Computed values

KInTe₂ in No. 140, (1 0 1) facet, d_slab = 11.4 Å by PET-OMat-S (machine-learned potential) => specific surface energy 0.3 J m⁻²